Computed values

compound, system, method, remark, oxygen-17 quadrupolar coupling C_Q [MHz], quadrupolar asymmetry parameter ηQ
InGaZnO4 (amorphous), "O atom (bonded to 1 In, 2 Ga and 1 Zn; 3.70 Å from the defect) at an O vacancy (charge +2; the missing O was bonded to 2 In and 2 Zn; nearest metals Zn at 2.2 Å, In at 2.3 Å, In at 2.4 Å, Zn at 2.5 Å and Zn at 3.4 Å)", DFT-r2SCAN, such values missed their lab check; a learned potential made the glass, 3.22, 0.70